First-principles data

An O atom (bonded to 2 In and 2 Ga; 2.85 Å from the defect) at interstitial H (charge -1; as H on metal; nearest metals Ga at 1.5 Å, In at 2.0 Å, In at 2.8 Å, Ga at 3.1 Å and In at 3.5 Å) in amorphous ternary oxide containing indium and gallium in a mole ratio of 1 to 1 was studied in r2SCAN (remark: such values missed their lab check; a learned potential made the glass; usually not the lowest form at this charge), where its ¹⁷O quadrupolar coupling constant C_Q equals 2.03 MHz and its EFG tensor asymmetry equals 0.71.

An O atom (bonded to 2 Ga and 2 Zn; 3.70 Å from the defect) at an O vacancy (charge +2; the missing O was bonded to 1 Ga and 3 Zn; nearest metals Zn at 2.0 Å, Zn at 2.5 Å, Zn at 2.8 Å, Zn at 2.8 Å and Ga at 3.0 Å) in amorphous In-Ga-Zn oxide (In:Ga:Zn = 1:3:6) was studied in r2SCAN (remark: such values missed their lab check; a learned potential made the glass; includes a lasting rearrangement of the glass), where its ¹⁷O quadrupolar coupling constant C_Q equals 1.06 MHz and its EFG tensor asymmetry equals 0.79.